DFT results

An O atom (bonded to 1 In and 2 Ga; 2.67 Å from the defect) at an O vacancy holding two H (charge 0; as two H on metals; the missing O was bonded to 2 In, 1 Ga and 1 Zn; nearest metals Ga at 1.7 Å, Zn at 2.1 Å, In at 2.5 Å, In at 2.8 Å and Ga at 2.9 Å) in amorphous InGaZnO4 of low density (5.53 g/cm³) was studied in LAK on r2SCAN geometries (remark: such values missed their lab check; a learned potential made the glass), where its quadrupole coupling C_Q of ¹⁷O equals 5.12 MHz.